Calculated properties

- originally bare (010) face of alpha-MoO3 after uptake of 5.4 HF molecules per square nanometer, 1.29 nm^2 surface supercell: HSE06//r2SCAN+rVV10 (remark: a rebuilt layer, which a real surface needn't reach; the slab may be too thin) E_v of the slab's upper half relative to E_vac -9.03 eV, CBM of the slab's upper half vs. vacuum -5.74 eV
- Σ9 (114)[1-10] symmetric tilt grain boundary in bcc Nb: LAK + Landauer transport (remark: the same calculation in r2SCAN missed its lab check; a lower structure may exist) specific resistance 0.707 fΩ m², average electron reflection coefficient 57.2 %, specific Landauer conductance (per unit area) 0.8088 ×10¹⁵ S/m²
- F/Si(100)-(2×1) with F-Si-Si-F dimers, etch step (*O)2(*SiF)SiF + HF(g) → (*O)2SiF2 + *SiHF (HF breaking the Si-Si dimer bond; O inserted in two of its back bonds), supercell cross-section 1.18 nm²: rev-vdW-DF2//r2SCAN+rVV10 (remark: not checked against measurements) ΔE_ads prior to reaction (< 0 when bound) -0.26 eV, ΔE_rxn from isolated reactants to product -1.88 eV
- hcp Ru(0001) / 4 atomic planes of hcp Re(0001) / hcp Ru(0001) junction, layers bottom-up, max. strain 1.3%, close-packed directions parallel: RPBE (remark: the same calculation in r2SCAN missed its lab check; an idealized interface) W_ad (Re/upper Ru) 5.17 J/m2
- non-crystalline HfO2 carrying 6.7 OH per nm² of surface, O atom (in CH2O; bonded to C, and to 2 Hf of the surface) of reacted HCHO (turned into CH3O2 (with OH from the slab, on Hf)), adsorption density 0.84 nm⁻²: HSE06 ΔSCF on r2SCAN+rVV10 geometries (remark: its lab check passed, but had no case like this; one small patch, and a learned potential made the glass; other products may be lower) O 1s core ionization energy (relative to the vacuum level of the surface with no adsorbate, calibrated using one experimental peak) 535.74 eV, O 1s binding energy shift relative to the substrate peak 1.39 eV
- amorphous multicomponent oxide with In, Ga and Zn cations in a mole ratio of 1:1:2, Zn atom (bonded to 4 O at 1.93 to 2.07 Å), melt-quench model no. 1, without defects: HSE06 on r2SCAN geometries (remark: such values missed their lab check; a learned potential made the glass) ⁶⁷Zn quadrupolar coupling constant C_Q 27.1 MHz
- bare Rh(111), reaction aniline → C6H6N* + H* (by C-H scission), 0.99 nm² cell: RPBE//r2SCAN+rVV10 (remark: not checked against measurements; its electronic state is in doubt; r2SCAN+rVV10's magnetism here may be an artefact) ΔE, separated reactants → adsorbed products 0.14 eV
- the gas-phase ion-pair formation e⁻ + SiMe2Br → SiMe2⁺ + Br⁻ + e⁻: PBE0-D3(BJ)//ωB97X-D3(BJ) (remark: not checked against measurements) thermodynamic energy threshold E_thr at 0 K 7.61 eV
- the reaction CHCOH* → CHCO* + H* on Co(0001): RPBE//rev-vdW-DF2 forward barrier E_a,fwd, referenced to the adsorbed reactant 1.06 eV, transition-state energy relative to the gas-phase reactant -1.29 eV
- Cu substitution for Al at the coincidence-lattice interface between Al3Sc(111) and O-terminated α-quartz SiO2(0001), most stable site, solute coverage 1 atom per 0.87 nm², 3:4 coincidence cell, 30° rotation, SiO2 strained 1.7% and 1.7%: r²SCAN (remark: an idealized interface, with no sites tried inside the SiO2; the partner has distorted; a lower structure may exist) shortest Cu-Al distance from the solute 2.33 Å, net Bader charge of the Cu solute -2.87 e, volume of the Voronoi polyhedron around the Cu solute 16.1 Å³
- TaSi2 (#180), vacancy-mediated copper diffusion, substitutional on the Ta site, paired with V_Ta: PBEsol on r2SCAN geometries (remark: not checked against measurements) E_b(solute–vacancy), with E_b > 0 for attraction 0.11 eV
- a-InGaZnO4 obtained at a quenching rate of 3 K ps⁻¹, In atom (neighbours O at 2.16, 2.16, 2.17, 2.22, 2.22 and 2.24 Å; nearest metal Ga at 3.05 Å; 5.52 Å from the defect) at an O vacancy holding one H (charge 0; as H on metal; the missing O was bonded to 2 In, 1 Ga and 1 Zn; nearest metals In at 1.6 Å, Ga at 2.3 Å, Zn at 2.3 Å, In at 2.4 Å and Ga at 3.4 Å): r²SCAN (remark: a learned potential made the glass; it may ionize in a larger cell; this form is never the stable one in HSE06) s-projected atomic spin population (PAW sphere) 0.003 electrons, spin-up minus spin-down p occupancy of the atom's PAW sphere 0.000 electrons, d-orbital spin population in the atom's PAW sphere 0.000 electrons
- BiBr2 + Br⁻ channel of DEA to gaseous BiBr3: r2SCAN-D4//ωB97X-D3(BJ) (remark: not checked against measurements) thermodynamic energy threshold E_thr at 0 K -0.70 eV
- gaseous GeMe(OH), name: hydroxo(methyl)germanium: ωB97X-D3(BJ) R_Ge–C 1.977 Å, R_Ge–O 1.798 Å, bond angle ∠(C–Ge–O) 94 °
- one added water molecule (whole or as two hydroxyls) in amorphous In-Zn oxide (In:Zn = 2:1), at a site beside a void where it rests at charge 0 as two hydroxyls, with O bonded to Zn at 1.99 Å, In at 2.29 Å, In at 2.33 Å, and O bonded to Zn at 1.94 Å, Zn at 2.06 Å, In at 2.37 Å, Fermi level at the conduction band minimum, against water vapour: HISS (remark: a learned potential made the glass; not checked against measurements, and a related check on crystals missed; without dispersion; one site in one model; includes a lasting rearrangement of the glass) formation energy of the defect in the 0 charge state -1.29 eV
- SiC (P63mc), Hf on Si's site at the single Shockley stacking fault (3,1) on (0001), 4H polytype, Zhdanov numbers counted towards the Si face, charge 0: r2SCAN (VASP) (remark: not checked against measurements) segregation energy at the site closest to the fault plane (relative to the bulk cubic site, negative if bound) 0.212 eV, segregation energy at the most favorable site near the fault (relative to the bulk cubic site, negative if bound) -0.006 eV
- the aqueous conversion of [Ga(NH3)2(OH)(H2O)3]²⁺ (octahedral, singlet) to [Ga(NH3)2(OH)(H2O)2]²⁺ (trigonal bipyramidal, singlet), balanced by liquid water: PBE0-D3(BJ)/SMD//B3LYP-D4 with no outer waters (remark: not checked against measurements) standard ΔG at 25 °C -2.8 kJ/mol
- a free-standing (100) film of 6 cation layers cut from monoclinic (P21/c) ZrO2, with 1 HCl taken up on each face per 28 Å² cell: LDA on r2SCAN+rVV10 geometries (remark: not checked against measurements; sensitive to the arrangement of H) unsigned vacuum potential jump ΔV_vac between opposite faces 0.00 eV
- Co(CH2CHCH2)(CO)2* dissociation into Co(CO)2* and CH2CHCH2* on the Al/Co-terminated CoAl(110) surface: harmonic transition-state theory on RPBE//rev-vdW-DF2 (remark: no saddle was found on the path) log10 of the forward rate constant in s⁻¹ at 200 °C 3.4, log10 of the forward rate constant in s⁻¹ at 300 °C 5.3, log10 of the forward rate constant in s⁻¹ at 400 °C 6.6, common logarithm of the rate constant of the back reaction in s⁻¹ per site, at 300 °C and unit coverages 3.8
- clean (111) facet of Cu, HfCl4 adsorbed on a full inhibitor layer of CF3COOH (bound by CF3COOH → C2O2F3* + ½ H2; 6.1 per nm²), 10 Pa gas pressure, 1.48 nm² cell: transition-state theory on rev-vdW-DF2//r2SCAN+rVV10 (remark: not checked against measurements; with estimated vibrations) log10 θ_mol,eq (fractional, non-reactive) at 250 °C -10.7
- elementary step Al(acac)(N(CH3)2)2* → Al(acac)(N(CH3)2)* + N(CH3)2* over Al3Sc(111) with mixed Al/Sc termination, acac: acetylacetonate: harmonic transition-state theory on r2SCAN+rVV10//rev-vdW-DF2 (remark: the same calculation in rev-vdW-DF2 missed its lab check on barriers) log10 of the forward rate constant in s⁻¹ at 200 °C 2.9, log10 of the forward rate constant in s⁻¹ at 300 °C 4.8, log10 of the forward rate constant in s⁻¹ at 400 °C 6.1, common logarithm of the rate constant of the back reaction in s⁻¹ per site, at 300 °C and unit coverages 4.4, log10 of the reactive sticking coefficient at 300 °C 0.0
- γ-TiH (#131), relaxed using the r2SCAN functional: r2SCAN + Boltzmann transport with a constant mean free path (remark: not checked against measurements; the lattice has imaginary phonons at 295 K in one or more functionals) three-axis average of the transverse orbital MR at a field-mean free path product of 100 T nm 1.3 %, three-axis average of the transverse orbital MR at a field-mean free path product of 1000 T nm 44 %, longitudinal orbital MR ratio [ρ(B) − ρ(0)]/ρ(0) at Bℓ = 100 T nm, three-axis mean 0.19 %, longitudinal orbital MR ratio [ρ(B) − ρ(0)]/ρ(0) at Bℓ = 1000 T nm, three-axis mean 6.1 %
- hexagonal La2O3 (#164), O(i) center, charge +1, spin 1/2, about Ci symmetry, nucleus: La with 7 O at 2.29 to 2.73 Å, 2.6 Å from the atom with the most spin, mean of 2 alike: PBEsol on HSE06 geometries (remark: this charge is never the stable one) Voronoi atomic spin population ρ 0.001 electrons
- r-TiO2 (rutile phase), (100) film strained 25% of the way to the lattice of SnO2, space group Pnn2, the ideal rutile cell's axes: r2SCAN+rVV10 (remark: not checked against measurements; functionals disagree on how polar it is; undoped rutile TiO2 comes out much too soft) average Ti polar off-centering along a 0.000 Å, mean Ti polar displacement ⟨u_b⟩ 0.000 Å, site-averaged Ti polar displacement δ_c 0.070 Å